Calculated properties

With DFT-r2SCAN, we obtain for Mg$_2$HgSeTe$_2$ in Cm an effective mass of electrons of 0.16 m0.
Calculations on PbZn$_4$S$_4$Te in R3m with DFT-HSE06 yield an effective mass of electrons of 0.77 m0.
With DFT-PBEsol, we obtain for Mg$_4$SiGeO$_8$ in F$\bar{4}$3m an effective mass of electrons of 0.36 m0.
Calculations on Sc$_3$SbS$_3$ in Cm with DFT-HSE06 yield an effective mass of electrons of 2.57 m0.
Calculations on InBiV$_2$O$_8$ in I$\bar{4}$m2 with mBEEF (remark: doubtful) yield an effective mass of electrons of 3.73 m0.
With DFT-r2SCAN, we obtain for Mg$_2$HgZn$_3$Se$_6$ in P3m1 an effective mass of electrons of 0.13 m0.
Calculations on Zn2SeCl2 in P-3m1 with TASK yield an effective mass of electrons of 0.34 m0.
Calculations on Sr$_2$Ca$_2$Mg$_2$As$_3$P in Cm with HISS yield an effective mass of electrons of 0.33 m0.